{"compound": "copper magnesium oxide Cu₂MgO₄", "space_group": "No. 141", "method": "r²SCAN", "density [g/cm³]": 4.55, "energy above competing phases [meV/atom]": 46, "cohesive energy [eV/atom]": 4.23}
{"compound": "barium cobalt tantalum oxide Ba₄CoTaO₈", "space_group": "No. 65", "method": "r²SCAN+U", "density [g/cm³]": 6.87, "energy above competing phases [meV/atom]": -26}
{"compound": "LaNbSe2Br5", "space_group": "F222", "method": "r²SCAN+D4", "density [g/cm³]": 4.25, "energy above competing phases [meV/atom]": 74}
{"compound": "calcium magnesium tin antimonide CaMg₄SnSb₂", "space_group": "No. 166", "method": "vdW-DF-cx", "density [g/cm³]": 3.82, "energy above competing phases [meV/atom]": 3}
{"compound": "Zr3Rh3Sn2Bi", "space_group": "Imm2", "method": "r²SCAN", "density [g/cm³]": 8.85, "energy above competing phases [meV/atom]": 31, "cohesive energy [eV/atom]": 5.50, "states at Fermi level [per eV per atom]": 1.21}
{"compound": "ZnCr2S4", "space_group": "Imma", "method": "r²SCAN", "density [g/cm³]": 3.94, "energy above competing phases [meV/atom]": 64, "cohesive energy [eV/atom]": 3.90, "states at Fermi level [per eV per atom]": 0.13, "experiment": "ZnCr2S4 (kalininite, Fd-3m): density 4.04 g/cm³"}
{"compound": "nickel cobalt oxide NiCoO₄", "space_group": "No. 10", "method": "r²SCAN", "density [g/cm³]": 4.93, "energy above competing phases [meV/atom]": 59, "cohesive energy [eV/atom]": 4.40}
{"compound": "norsethite BaMg(CO₃)₂", "space_group": "No. 167", "method": "r²SCAN", "density [g/cm³]": 3.83, "energy above competing phases [meV/atom]": 1, "cohesive energy [eV/atom]": 5.93, "experiment": "BaMg(CO3)2 (norsethite, R32): density 3.837 g/cm³ (single crystal, natural)"}
{"compound": "rock-salt YbO", "system": "non-spin-polarized", "method": "PBE", "density [g/cm³]": 11.23, "cohesive energy [eV/atom]": 5.24, "states at Fermi level [per eV per atom]": 0.59}
{"compound": "nickel fluoride NiF₃", "space_group": "No. 10", "method": "r²SCAN+U", "density [g/cm³]": 3.52, "energy above competing phases [meV/atom]": 58, "states at Fermi level [per eV per atom]": 0.08}
{"compound": "BaZnOS", "space_group": "Cmcm", "method": "r²SCAN", "density [g/cm³]": 5.33, "energy above competing phases [meV/atom]": -22, "cohesive energy [eV/atom]": 4.38}
{"compound": "ordered CuBSe₀.₅S₁.₅", "space_group": "No. 31", "method": "PBE", "density [g/cm³]": 4.48, "energy above competing phases [meV/atom]": 81, "cohesive energy [eV/atom]": 4.15}
{"compound": "CsCuPdF6", "space_group": "C2/c", "method": "r²SCAN", "density [g/cm³]": 4.73, "cohesive energy [eV/atom]": 3.57}
{"compound": "scandium niobium oxide ScNbO₃", "space_group": "No. 155", "method": "r²SCAN", "density [g/cm³]": 5.23, "energy above competing phases [meV/atom]": 219, "cohesive energy [eV/atom]": 6.83, "states at Fermi level [per eV per atom]": 0.18}
{"compound": "intermetallic LiGdMgSn", "space_group": "No. 216", "method": "r²SCAN", "density [g/cm³]": 5.75, "energy above competing phases [meV/atom]": 285, "cohesive energy [eV/atom]": 2.90, "states at Fermi level [per eV per atom]": 0.50}
{"compound": "MnMoBr5", "space_group": "C2/m", "method": "r²SCAN+U+rVV10", "density [g/cm³]": 4.30, "energy above competing phases [meV/atom]": 55}